DFT results

Formula & System & Functional & Remark & Log10 of the rate constant of crossing the barrier in s⁻¹ (from the adsorbed state, 300 °C) & Log10 of the rate constant of crossing the barrier in s⁻¹ (from the adsorbed state, 400 °C) \\
\hline
α-cristobalite SiO2(101) slab with 4.9 single Si–OH groups per square nanometer of surface & reaction Ge-O-H* + InMe3 → Ge-O-InMe2* + CH4 (next cycle's ligand exchange; following O-H* + GeCl4 → O-GeCl3* + HCl and then O-GeCl3* + H2O → O-GeCl2(OH)* + HCl and then O-GeCl2(OH)* + H2O → O-GeCl(OH)2* + HCl and then O-GeCl(OH)2* + H2O → O-Ge(OH)3* + HCl; the grafted Ge is bonded to one O of the surface), 1.63 nm² cell & transition-state theory on HSE06-D3(BJ)//r2SCAN+rVV10 with a ωB97M-V cluster correction & r2SCAN+rVV10 missed its lab check on barriers & 6.2 & 7.1 \\